First-principles data

Q: What does ωB97X-D3(BJ) give for the gas-phase transition state [Al(CH3)3···SiH3NHSiH3]‡ leading to Al(N(SiH3)2)(CH3)2 + CH4 (singlet path; second reactant: a molecular model of an imide bridge; surface modeled: silicon nitride)?
A: The forming H–C bond length is 1.48 angstrom and the Mayer bond order of the developing hydrogen–carbon bond is 0.42.

Task: estimate the ωB97M(2) with measured sublimation enthalpies result for the reaction MoOCl4(g) + Si2H6(g) → Mo(s) + 2 SiCl2(g) + 3 H2(g) + 1/2 O2(g) (remark: the same calculation in ωB97M-V missed its lab check).
Answer: 298 K reaction enthalpy 1.79 eV

Q: What does vdW-DF2 give for Sn(NMe2)4 adsorbed on bare CoSi2(111), ending in a Si-Co-Si trilayer (coverage 0.91 per nm², reacted: split into SnC6H18N3 (on Co and Si) and C2H6N (on Si), 1 Sn-N bond opened) (remark: not checked against measurements; other products may be lower)?
A: The reactive adsorption energy E_ads vs. gas-phase adsorbate (more negative = stronger binding) is -3.19 eV.

Task: estimate the transition-state theory on r²SCAN+rVV10 result for aniline adsorbed on non-crystalline HfO2 with an areal fluorine density of 6.7 atoms nm⁻² (1.19 nm² supercell) (remark: not checked against measurements; includes a rearrangement of the surface; one patch of a glass that a learned potential made; the slab has a lower form).
Answer: Arrhenius parameter Ea of molecular desorption at 250 °C 1.41 eV, log10(ν_des / s⁻¹) for desorption of the intact molecule at 250 °C 17.5, lg(k_des/s⁻¹), molecular desorption, T = 150 °C 0.7, lg(k_des/s⁻¹), molecular desorption, T = 250 °C 3.9, lg(k_des/s⁻¹), molecular desorption, T = 350 °C 6.1 and lg(k_des/s⁻¹), molecular desorption, T = 450 °C 7.7

Task: estimate the r²SCAN+rVV10 result for Er-doped, O-deficient tetragonal ZrO2 (P42/nmc) with Er on 6.25% of cation sites and compensating vacancies on 1.56% of O sites (lattice-matched to the polar phase's (111) plane under -2% biaxial strain, own minimum-energy orientation, cation disorder from a single Zr30Er2O63 SQS) (remark: not checked against measurements; 4f levels left out).
Answer: calculated band gap (counting any defect levels) 4.54 eV

Task: estimate the rev-vdW-DF2//r²SCAN+rVV10 result for the reaction Hf* + 4 F* + 4 CH4(g) → Hf vacancy + Hf(CH3)4(g) + 4 HF(g) at a top Hf atom (originally bonded to 6 F) on amorphous HfOF2 (1.39 nm² cell) (remark: r2SCAN+rVV10 missed its lab check on which materials etch; one site of one small amorphous model).
Answer: total reaction energy per atom removed 11.87 eV

Task: estimate the r2SCAN result for a Zn atom (bonded to 5 O at 2.00 to 2.19 Å) in amorphous InGaZnO_x (In/Ga/Zn molar ratio 4/2/3) (quenched sample no. 1, free of defects) (remark: such values missed their lab check; a learned potential made the glass).
Answer: nuclear quadrupole coupling constant C_Q of ⁶⁷Zn 17.9 MHz and asymmetry ηQ of the quadrupole coupling tensor 0.52

Task: estimate the r2SCAN result for a Ga atom (bonded to 4 O; 3.60 Å from the defect) at an O vacancy holding one H (charge -1; as H on metal; the missing O was bonded to 2 Ga and 1 Zn; nearest metals Ga at 1.2 Å, Ga at 1.8 Å, Zn at 2.5 Å, Ga at 3.3 Å and Ga at 3.3 Å) in amorphous oxide of Ga and Zn in the atomic ratio 5:1 (remark: not checked against measurements; a learned potential made the glass; metals trap two of the electrons, and in HSE06 such forms are almost never as stable as charge +1; without the cell's charged background, about 0.2 eV higher per unit of positive charge; with the core hole its sign may differ).
Answer: initial-state ΔBE(Ga 1s) vs. the Ga mean in the defect-free film -0.07 eV and defect-induced initial-state shift in the Ga 1s binding energy of the same atom -0.26 eV

Q: What does LDA give for a parallel bilayer of CdI2-type CaCl2 on InSe sliding from AbbA BcA to AbbA CaB stacking (sites lettered from the bottom, anions in capitals, strained to a common lattice) (remark: not checked against measurements)?
A: The peak interlayer shear stress (out of AbbA CaB stacking) is 336 MPa.

Task: estimate the scalar-relativistic ωB97M-V result for an isolated pair of neutral La and Pt atoms (lowest electronic state found, head-on collision, by centre-of-mass energy) (remark: not checked against measurements).
Answer: minimum internuclear distance at a collision energy of 300 eV 1.019 angstrom, minimum internuclear distance at a collision energy of 1000 eV 0.774 angstrom and minimum internuclear distance at a collision energy of 3000 eV 0.572 angstrom

Q: What does r²SCAN+rVV10 give for Hf(NEt2)4 adsorbed on amorphous SiO2 with 4.1 F per nm² (molecular adsorbate, areal density 0.69 nm⁻²) (remark: not checked against measurements; one small patch, and a learned potential made the glass; the surface is metastable, as it has a lower form)?
A: The energy of adsorption, negative when adsorption is favorable is -1.35 eV.

Task: estimate the LAK on r²SCAN geometries result for an In atom (bonded to 6 O; 3.49 Å from the defect) at an O vacancy holding one H (charge +1; as H on metal; the missing O was bonded to 1 In, 1 Ga and 2 Zn; nearest metals Ga at 1.9 Å, In at 2.3 Å, Zn at 2.6 Å, Zn at 3.1 Å and In at 3.6 Å) in InGaZnO4 in the amorphous phase (remark: such values missed their lab check, which had only other elements; a learned potential made the glass; includes a lasting rearrangement of the glass).
Answer: ¹¹⁵In NQCC (C_Q) -174 MHz

Q: What does r²SCAN on r²SCAN+rVV10 geometries give for the reaction Si-N + H2 → Si-H + H-N of one molecule with one Si-N bond in Si-rich hydrogenated amorphous silicon nitride (a-SiN:H, 13 at.% H, Si52N56H16 supercell) (bond with min. ETS among those tested) (remark: barely checked against measurements; the glass is a bond-switching model; probably about 0.2 eV too low, to judge by coupled cluster on molecules)?
A: The barrier to reaction from the molecule's energetically most favourable state beside the bond is 1.31 eV.

Task: estimate the rev-vdW-DF2 result for Ir(CH3C(O)CC(CH3)O)(CO)2 on Ir(111).
Answer: longest Ir-C bond length in the adsorbate 2.05 angstrom

Q: What does r²SCAN ΔSCF on HSE06 geometries give for a Zr atom (bonded to 6 O at 2.00 to 2.23 Å; 1.2 Å into the orthorhombic Hf0.5Zr0.5O2 from the interface) in a stack of orthorhombic Hf0.5Zr0.5O2(100) slab supported on non-crystalline SiO2 (remark: atoms' shifts narrowly missed their lab check; one small model of the interface; the alloy is an ordered stand-in)?
A: The Zr 3d BE shift (vs. mean line inside orthorhombic Hf0.5Zr0.5O2) is -0.24 eV.

Task: estimate the r²SCAN on r²SCAN+rVV10 geometries result for a surface Si atom (bonded to 3 N, and to F of the adsorbate; 1.5 Å below the adsorbate-free surface's top heavy atom) beside reacted MoF6 (split into F5H2MoN (with NH2 from the slab, with no bond to the surface) and F (on Si)) on NH2/NH-terminated β-Si3N4(0001) with 6.0 NH2 nm⁻² and 6.0 NH nm⁻² (coverage = 0.67/nm2) (remark: other products may be lower).
Answer: Bader effective charge of silicon in the ground state 3.13 e and Bader charge of Si with the core hole (hole charge included) 3.21 e

Task: estimate the HSE06 on r²SCAN geometries result for a Zn atom (neighbours O at 1.86, 1.92 and 1.95 Å; nearest metal Zn at 2.73 Å; 2.51 Å from the defect) at an O vacancy (charge +2; the missing O was bonded to 4 Zn; nearest metals Zn at 2.1 Å, Zn at 2.4 Å, Zn at 2.5 Å, Zn at 2.9 Å and Ga at 3.0 Å) in amorphous oxide of Ga and Zn in the atomic ratio 1:2 (remark: such values missed their lab check; a learned potential made the glass; includes a lasting rearrangement of the glass).
Answer: nuclear quadrupole coupling constant C_Q of ⁶⁷Zn 48.2 MHz and asymmetry ηQ of the quadrupole coupling tensor 0.47

Task: estimate the LAK result for Pt5Ga3 intermetallic [Cmmm] (after r2SCAN structural relaxation, unit cell with c < a < b) (remark: the lattice has imaginary phonons at 295 K in one or more functionals).
Answer: Sharvin conductance per unit area through the (001) plane 0.550 ×10¹⁵ S/m², Sharvin conductance per unit area through the (100) plane 0.649 ×10¹⁵ S/m², Sharvin conductance per unit area through the (010) plane 0.312 ×10¹⁵ S/m², Sharvin conductance per unit area through the (110) plane 0.522 ×10¹⁵ S/m², Sharvin conductance per unit area through the (101) plane 0.557 ×10¹⁵ S/m² and Sharvin conductance per unit area through the (011) plane 0.517 ×10¹⁵ S/m²

Task: estimate the HSE06-D3(BJ)//r²SCAN+rVV10 result for the reaction H2(g) + F* → H* + HF(g) (exchange with a surface group; the two bonds swap partners) at a surface Si atom on F/Si(111) (1.15 nm² surface cell) (remark: not checked against measurements).
Answer: adsorption energy of the reactant before it reacts (negative values mean binding) -0.05 eV, energy of the separated products relative to the separated reactants 0.73 eV, reaction energy to the adsorbed product state, referenced to the separated reactants, before desorption 0.56 eV and product desorption energy 0.17 eV

Task: estimate the PBE0-D3(BJ)/SMD//B3LYP-D4 result for the reaction in which H2O2 oxidizes the Si–Ge bond of Si(OSiH3)(GeH3)2-GeH3, a molecular model of SiGe underneath its native oxide, in water (3 additional explicit water molecules, 1 M etchant, stepwise oxidation) (remark: this method missed its lab check).
Answer: G_rel of the reactant complex (RC) at 25 °C, with the infinitely separated reactants set to zero 28.1 kJ/mol, free energy ΔG of the reaction intermediate referenced to infinitely separated reactants (adduct, 25 °C) 84.5 kJ/mol, Gibbs energy of the second transition state relative to the separated reactants (Ge-O forms, Si-Ge breaks, O-O breaks and 2 H transfers, 25 °C) 88.2 kJ/mol and relative free energy of the product complex (PC) at 25 °C, with the sum of the isolated reactants set to zero -404.4 kJ/mol

Task: estimate the r2SCAN result for cobalt diffusion via vacancies in Hf (hafnium) [P6_3/mmc] (on the Hf sublattice, in a pair with one Hf vacancy) (remark: not checked against measurements; a lower path may be missing; may be too low, as another hop didn't converge).
Answer: activation energy for migration within the (001) plane 0.88 eV and highest transition-state energy among the impurity hops, referenced to the ground-state impurity–vacancy complex 0.88 eV

Task: estimate the r2SCAN result for interstitial fluorine atom at an I₁-type stacking fault on (0001) in Ru (ruthenium metal) [P6_3/mmc] (remark: not checked against measurements).
Answer: segregation energy at the lowest-energy site in the fault (negative = bound) -1.392 eV

Task: estimate the LC-ωPBE-D3(BJ)/SMD//B3LYP-D4 result for acid-mediated hydrolysis of the silicon–chlorine bond by aqueous H3O⁺ on a halogen-etched silicon surface modeled as a Si(SiH3)3–Cl cluster (3 additional explicit water molecules, 1 M etchant, associative mechanism) (remark: this method missed its lab check; in ωB97M-V/SMD it lies below a neighboring minimum, so is no barrier from that side; probably too high, as the hydronium must stay beside the bond).
Answer: free energy of the Si–O bond-forming transition state TS1 relative to the isolated reactants at 25 °C 63.6 kJ/mol

Task: estimate the r²SCAN+rVV10 result for GaN:As (wurtzite, 8.33% of anion sites substituted) (Ga48N44As4 cell at its equilibrium lattice parameters).
Answer: volume per cation 24.04 Å³, c/a axial ratio 1.629 and average internal cell parameter u, in units of c 0.3766

Q: What does r2SCAN give for a beryllium-for-silicon substitution in zinc-blende GeSi [F-43m] (ordered approximant, net defect charge -2 e)?
A: The separation between the beryllium atom and each of its 4 nearest germanium atoms is 2.24 angstrom and the Be–Ge bond-stretching force constant (4 nearest Ge neighbours) is 5.4 eV/Å².

Q: What does r²SCAN+rVV10 give for Ga,Ta-codoped polar orthorhombic ZrO2 (Pca2₁) with 6.25% Ga and 6.25% Ta on the cation sites (σ = 0, one Zr28Ga2Ta2O64 SQS supercell, coherent polarization reversal with polar/spacer layer exchange) (remark: not checked against measurements)?
A: The energy difference between the reversed and initial states at fixed dopant positions is 8.7 meV per formula unit and the Ps along c (ΔP/2) is 48.2 μC cm⁻².

Q: What does PBEsol ΔSCF on r²SCAN+rVV10 geometries give for a surface Al atom (bonded to 3 O and H; 0.3 Å above the adsorbate-free surface's top heavy atom; one of 2 alike) beside reacted SiH4 (split into SiH3 (on Al and O) and H (on Al)) on clean (0001) face of Al2O3 in the alpha phase (coverage = 0.73/nm2) (remark: its lab check passed, but had no case like this; other products may be lower)?
A: The binding energy offset of the aluminum 2p3/2 photoemission peak from the substrate's own peak is 0.05 eV.

Task: estimate the HSE06 ΔSCF on r²SCAN+rVV10 geometries result for a surface O atom (bonded to 3 Zr, and to C of the adsorbate; 0.3 Å below the adsorbate-free surface's top heavy atom) beside intact adsorbed HCOOH on ZrO2(-111) (monoclinic, clean surface) (coverage = 0.75/nm2) (remark: its lab check passed, but had no case like this; at best metastable, as a reacted form is lower).
Answer: EB(O 1s) (adsorbate-free surface E_vac = 0, calibrated to one experimental line) 536.82 eV and binding energy offset of the oxygen 1s photoemission peak from the substrate's own peak 1.65 eV

Task: estimate the r²SCAN+rVV10 result for Mg-doped polar orthorhombic HfO2 (Pca2₁) with Mg on 6.25% of cation sites and charge-compensating vacancies on 3.12% of O sites (biaxially strained (+2%) (001) film, one Hf30Mg2O62 special quasi-random supercell, monodomain state, direction 1 the long axis and direction 3 the polar axis, with P measured from fluorite) (remark: not checked against measurements).
Answer: e33 piezoelectric coefficient -1.40 C/m2, e31 piezoelectric coefficient -2.01 C/m2, e32 piezoelectric coefficient -1.33 C/m2, e15 piezoelectric coefficient -0.31 C/m2 and e24 piezoelectric coefficient 0.45 C/m2

Q: What does r²SCAN on r²SCAN+rVV10 geometries give for Hf in place of Nb at the 180° domain wall on (11-20) in R3c LiNbO3 (the Y wall, charge -1, defect at (0, 0, 0) of the non-polar parent's rhombohedral cell, one defect per 82 Å² of wall) (remark: not checked against measurements)?
A: The Eb of the pristine domain wall (same wall area) is 0.214 eV.

Q: What does BEEF-vdW on rescaled rev-vdW-DF2 geometries give for one In atom filling a monovacancy 3.1 Å beneath the W(100) surface (remark: the same calculation in rev-vdW-DF2 missed its lab check on pure metals)?
A: The substitutional impurity formation energy (μ_In set by gaseous InH3 minus 3/2 H2, μ_W by bulk solid W) is 0.01 eV and the solute segregation energy (zero at the corresponding site 4.6 Å deep, negative where this site is more stable) is -0.37 eV.

Task: estimate the CCSD(T)//ωB97X-D3(BJ) result for the gas-phase electron-impact dissociative ionization e + ICN → CI⁺ + N + 2e (parent molecule: cyanogen iodide).
Answer: thermodynamic energy threshold E_thr at 0 K 16.54 eV